{"formula": "orthorhombic Ca1 Ga2 N4 Si1", "sg": "Pmn2_1, no. 31", "xc": "DFT-PBE", "formation energy [eV/atom]": -0.78}
{"formula": "CdZrO3", "sg": "Pnma", "xc": "DFT-r2SCAN", "formation energy [eV/atom]": -2.71}
{"formula": "AcBeSi", "sg": "P63/mmc", "xc": "DFT-r2SCAN", "formation energy [eV/atom]": -0.50}
{"formula": "rhombohedral Cu1 Mg6 Ni3", "sg": "R32, no. 155", "xc": "DFT-r2SCAN", "formation energy [eV/atom]": -0.03}